We ran vdW-DF-cx on Te_{i}^0 in Zn6MgTe7 (R3m) (42-atom cell, μi = μi(pure element)) (remark: doubtful: it includes the strain energy of another functional's geometry) and found that its defect formation energy is 1.88 eV.

We ran AM05 on P_{Ge} (site 2 of 5) in Ge7C (Pmm2) (14.3% P-doped) and found that its electronic density of states near the Fermi level (within about 0.4 eV) is 0.208 states/eV per atom.

When a (11-20) slab of ZrCaP2 (roughly 9 angstroms thick, using the ordered phase's crystallographic axes, outermost calcium atoms replaced by cadmium) is calculated with DFT-PBEsol, the workfunction is 4.71 eV.

When the (010) surface of Sc2MnNiO6 (P21/c) (5.3 Å film) is calculated with hybrid DFT (HSE06) (remark: not the ground state), the magnetization M is 0.50 μB per atom.

We ran SOGGA11 on Sb_{Mn} in MnCsAs (P4/nmm) (1 out of 8) (remark: doubtful: it includes the strain energy of another functional's geometry) and found that its substitution energy E_sub is 1.58 eV.

We ran MACE-MPA-0 (machine-learned potential) on a Zr4HfC4N(1 1 0) slab (I4/mmm) (4.6 Å thin film) and found that its surface formation energy is 1.97 J m⁻².

When a Ga5CrTi6(0 0 1) slab (Immm) (18.0 Å thin film) is calculated with hybrid DFT (HSE06), the workfunction is 4.39 eV.

We ran hybrid DFT (HSE06) on GeCr2VSe4S2 (P1) and found that its calculated band gap is 0.00 eV.

We ran r²SCAN+D3(BJ) on Ga substituting for Si (site 2 of 3) in SiC (C2) (1 in 15) and found that its electronic density of states near the Fermi level (within about 0.4 eV) is 0.141 states/eV per atom.

When v_{Se}^0 (site 4 of 5) in Sn2TaSSe5 (P3m1) (36 atoms per supercell) is calculated with AM05, the electronic density of states near the Fermi level (within about 0.4 eV) is 0.274 states/eV per atom.

We ran PBEsol+DMFT on Co2YP2 (P-3m1) and found that its maximum long-time d-shell magnetic moment in the paramagnetic phase is 0.146 Bohr magnetons and its highest instantaneous on-site magnetic moment of the d electrons is 1.407 Bohr magnetons.

When Al4RhRu3 (I4/mmm) is calculated with DFT (r2SCAN), the electronic density of states near the Fermi level (within about 0.2 eV) is 0.544 states/eV per atom.

We ran r²SCAN+SOC on a perovskite IrSrO3(1 0 0) slab (Pnma) (5.6 Å thin film) (remark: doubtful: it includes the strain energy of another functional's geometry) and found that its surface formation energy is 1.24 J m⁻².

We ran PET-OMAD-S (machine-learned potential) on Ga2Pd2La (P4/nmm) (remark: doubtful: it relaxed to a cell whose proportions differ from the given one's by over 8%) and found that its formation energy is -0.81 eV atom⁻¹.

We ran hybrid DFT (HSE06) on a ZnIr3Fe2(1 1 0) slab (P4/mmm) (5.7 Å thin film) (remark: doubtful) and found that its workfunction is 4.96 eV.

When the (0 0 1) surface of BeP2 (beryllium diphosphide) (P21/c) (3.4 Å thin film) is calculated with PBEsol+D3(BJ), the VBM depth below vacuum is 5.49 eV.

We ran DFT-PBEsol on a RuLa5Te4(0 0 1) slab (I4/m) (6.4 Å thin film) and found that its surface formation energy is 0.48 J m⁻².

When Pt2YBaP2 (P-3m1) is calculated with MACE-MPA-0 (machine-learned potential), the cell volume per atom is 21.6 Å³ per atom.

When a neutral Ca vacancy in Ca2Rh3As (R-3m) (24-atom cell) is calculated with hybrid DFT (HSE06), the electronic density of states near the Fermi level (within about 0.4 eV) is 0.392 states/eV per atom.

When a neutral Pt vacancy (10-fold site) in LaPt4Zn6 (P-6m2) (33-atom cell) is calculated with hybrid DFT (HSE06), the electronic density of states near the Fermi level (within about 0.4 eV) is 0.313 states/eV per atom.

When v_{Sn}^0 (site 2 of 3) in Sn4Au3Ba2Ge (P-4m2) (30 atoms per supercell) is calculated with HISS, the electronic density of states near the Fermi level (within about 0.4 eV) is 0.325 states/eV per atom.

We ran EAM (force field) on CuAu2Ag7 (Pm) and found that its compression modulus is 113 GPa.

When the (11-20) surface of KBiSTe (R3m) (4.3 Å film) is calculated with DFT-PBEsol, the surface formation energy is 0.24 J m⁻².

When a Pt4W(1 1 0) slab (I4/m) (13.2 Å thin film) is calculated with DFT (r2SCAN), the electronic density of states near the Fermi level (within about 0.2 eV) is 0.766 states/eV per atom.